DFT results

the gas-phase dissociation TaH3⁺ → TaH2⁺ + H
functional: ωB97M-V//ωB97X-D3(BJ)
remark: not checked against measurements
dissociation energy at 0 K: 2.81 eV

an O vacancy in amorphous In-Ga-Zn oxide (In:Ga:Zn = 1:4:1), 174-atom sample no. 3
functional: HSE06 + transition-state theory with r2SCAN prefactors
remark: a learned potential made the glass; not checked against measurements
trap-limited defect diffusivity at 100 °C as log10(D in cm²/s), E$_{F}$ at the CBM, trapping in charge state 0: -25.2
trap-limited defect diffusivity at 200 °C as log10(D in cm²/s), E$_{F}$ at the CBM, trapping in charge state 0: -20.0
trap-limited defect diffusivity at 300 °C as log10(D in cm²/s), E$_{F}$ at the CBM, trapping in charge state 0: -16.5
trap-limited defect diffusivity at 400 °C as log10(D in cm²/s), E$_{F}$ at the CBM, trapping in charge state 0: -14.0

(101) surface of ferroelectric orthorhombic ZrO$_{2}$ (Pca2_1), polar axis c, with water at a chemical potential of -1.0 eV from a free molecule's energy at 0 K, lowest termination found, mean of both sides, with H⁺ taken off on the polarization's positive face and H⁺ added on its negative one
functional: r2SCAN+rVV10
remark: this method missed its lab check
surface energy: 1.19 J/m²

monoclinic HfO$_{2}$ (P2$_{1}$/c), Rh on the Hf site (RhHf), μ$_{tot}$(q = -1) = 0 μB, μ$_{tot}$(q = -2) = 1 μB
functional: r²SCAN
remark: the carrier changes its orbital on the way; such barriers missed their lab check, and real ones can be far lower
electron capture barrier from Marcus theory (initial charge state -1): 0.00 eV

AlH2(iPr-amd) adsorbed on Al/Co-terminated CoAl(110), iPr-amd: N,N'-diisopropylacetamidinate
functional: detailed balance with unit sticking on r2SCAN+rVV10//rev-vdW-DF2
remark: the same calculation in rev-vdW-DF2 missed its lab check on binding energies; the slab's lower magnetic state isn't used
common logarithm of the desorption rate coefficient k$_{des}$ in s⁻¹ at 200 °C: -28.4
common logarithm of the desorption rate coefficient k$_{des}$ in s⁻¹ at 300 °C: -20.3
common logarithm of the desorption rate coefficient k$_{des}$ in s⁻¹ at 400 °C: -14.6

the reaction CpH* → (Cp)* + H* on Ru/Si-terminated CsCl-type RuSi(110)
functional: RPBE//rev-vdW-DF2
energy barrier for the surface reaction from the adsorbed initial state: 1.00 eV
TS energy vs. gas-phase reactant: 0.90 eV

amorphous InGaZnO$_{4}$ (a-InGaZnO$_{4}$), O atom (bonded to 2 In and 2 Zn; 3.44 Å from the defect) at interstitial H (charge -1; as H on metal; nearest metals Zn at 1.6 Å, In at 2.0 Å, Zn at 2.5 Å, Zn at 2.5 Å and Ga at 3.0 Å)
functional: HSE06 on r2SCAN geometries
remark: such values missed their lab check; a learned potential made the glass; usually not the lowest form at this charge
C_Q(¹⁷O): 2.30 MHz

SiHMe3 adsorbed on amorphous SiO2 with 4.1 Si-CH3 per nm², molecularly adsorbed at 0.69 per nm²
functional: r2SCAN+rVV10
remark: one small patch, and a learned potential made the glass
net QTAIM charge of the adsorbate: 0.02 e
change in vacuum level on adsorption: 0.03 eV

fluorine substituting for oxygen in amorphous indium gallium zinc oxide (In:Ga:Zn = 10:1:1), O site with Ga–O = 1.86 Å and In–O = 2.18, 2.24, 2.28 Å before defect formation, E$_{F}$ = E$_{CBM}$, chemical potentials from ½F$_{2}$ and ½O$_{2}$
functional: HISS
remark: a learned potential made the glass; not checked against measurements; one site in one model; includes a lasting rearrangement of the glass
formation energy in charge state +1: -0.83 eV

free-standing (101) slab of tetragonal (P42/nmc) ZrO$_{2}$ with 6 cation layers, indexed on a 3.6 × 3.6 × 5.2 Å cell, bare, doped with 1 La for Zr and 1 interstitial H per 45 Å² cell, dopants in the middle layers
functional: r2SCAN+rVV10
remark: not checked against measurements
average ECN of La: 7.9
mean lanthanum bond length ⟨d⟩: 2.444 angstrom
mean La Bader charge: 2.15 e
shortest La–H distance: 2.99 angstrom
average change in bond vectors far from the dopants: 0.13 angstrom

bare Rh(111) slab, surface Rh atom (bonded to 9 Rh, and to Cl of the adsorbate; level with the adsorbate-free surface's top heavy atom; one of 3 alike) beside the adsorbed product of the step MoO2Cl2 → MoO2Cl* + Cl*, adsorption density 1.01 nm⁻²
functional: RPBE ΔSCF on r2SCAN+rVV10 geometries
remark: its lab check passed, but had no case like this; the product may have lower forms
Rh 3d5/2 binding energy (referenced to the Fermi level, calibrated to one measured line): 306.88 eV
rhodium 3d5/2 core-electron binding energy shift (ΔCEBE) from the same level in the substrate: -0.34 eV

Ag$_{3}$Pt (Pm$\bar{3}$m)
functional: PBEsol
remark: not checked against measurements
ρ₀λ product (constant mean free path approximation): 9.75 ×10⁻¹⁶ Ω m²